First-principles data

WSiAs [P4/nmm]
functional: GGA-PBEsol
crystal density: 10.43 g/cc
⟨d_NN⟩: 2.556 Å
unit-cell parameter a: 3.456 Å
lattice parameter c: 7.649 Å
average distance from the W site to its 9 nearest neighbors: 2.635 Å